r2SCAN meta-GGA run on Zr3SnS8, two-dimensional crystal finished: mean in-plane Young's modulus of the sheet = 68.62 N/m
PET-MAD-S 1.6+D3(BJ) (machine-learned potential) run on SnNBr, two-dimensional crystal finished: mean in-plane Young's modulus of the sheet = 131.1 N/m